First-principles data

GaAl₄P₄Bi [R3m] / DFT-HSE06 / density of states within about 0.2 eV of the Fermi energy: 0.049 states/eV per atom